Computed values

BaMo6Se8 (space group R-3) by DFT-r2SCAN => Re εr at 633 nm wavelength 14, imaginary part of the relative permittivity at 633 nm 4.7
rhombohedral NiRhO2 (space group R-3m) by r²SCAN+U => Re εr at 633 nm wavelength -7.4, imaginary part of the relative permittivity at 633 nm 7.1
tetragonal Ca2Rh5B2Bi (space group P4/mbm) by DFT-r2SCAN => Re εr at 633 nm wavelength 0.95, imaginary part of the relative permittivity at 633 nm 20
LaAg9Zn3 (space group C2/m) by DFT-r2SCAN => Re εr at 633 nm wavelength -15, imaginary part of the relative permittivity at 633 nm 11